C15 NaPt2 (Fd-3m) by r²SCAN => electron-phonon resistivity at 300 K 11.4 μΩ·cm
SnGe₆Pb (R3m, rhombohedral) by r²SCAN => E_f 0.15 eV/atom
YAlCO (R3̄m, rhombohedral) by GGA-PBEsol => E_f -1.70 eV/atom
Cs4LiI5 (R-3m) by GGA-PBEsol => E_f -1.59 eV/atom
SrCoRuGe₂ (I4̄m2, tetragonal) by r²SCAN => atomic volume 18.4 A^3/atom
K₃TaO₈ (I4̄2m, tetragonal) by GGA-PBEsol => bulk modulus B 35 GPa
Zn₃Ag (P6̄m2, hexagonal), lattice fixed to that of Au₃Ag by WC => calculated bandgap energy 0.00 eV; vs measured: unstrained Ag0.25Zn0.75 (alloy, P63/mmc): band gap 0 eV (a metal, no gap)
Nb₄Si₃GeS₄ (I4̄2m, tetragonal) by r²SCAN+rVV10 (remark: without LO-TO splitting) => highest phonon wavenumber at q = 0 (without LO–TO splitting) 467 cm⁻¹
SnGe₂ (I4₁/amd, tetragonal) by r²SCAN => electronic density of states near the Fermi level (within about 0.2 eV) 0.043 states/eV per atom
ZrPt₂S₂Te₄ (P3m1, trigonal), +2.25% equibiaxial strain in (0001), other strain components zero by LDA => electronic density of states near the Fermi level (within about 0.2 eV) 0.443 states/eV per atom, E(ε) − E(0) 12.72 meV/atom, avg. in-plane stress (+ = tension) 3.882 GPa
NaAuF₄ (sodium tetrafluoroaurate(III)) (I4/mcm, tetragonal) by r²SCAN => average high-frequency dielectric constant 2.480, long-wavelength refractive index n_∞ averaged over polarisation directions 1.575, birefringence (n_e − n_o) 0.046
BaPdO₃ (P6₃/mmc, hexagonal) by LAK => energy relative to the P63mc phase 11.29 meV/atom